| Compound | Symmetry | Case | Method | Result |
|---|---|---|---|---|
| baddeleyite-type TiO₂ | P2₁/c | -1.5% equibiaxial strain in (001) | PBEsol | longest distance from O to its first shell of neighbours 2.146 Å; strain normal to the (001) plane 1.214 % |
| TeO₂ | C2 | P = 4.5 GPa | PBEsol | longest distance from O to its first shell of neighbours 2.002 Å; change in volume -9.582 % |
| Ba₂SrO₃ | Cmcm | P = 6 GPa | r2SCAN | longest distance from O to its first shell of neighbours 2.739 Å; change in volume -6.476 % |
| SrCaBi4O8 | Cm | -1.2% biaxial strain in the (100) plane | r²SCAN+D3(BJ) | longest distance from O to its first shell of neighbours 2.248 Å; strain normal to the (100) plane 0.713 % |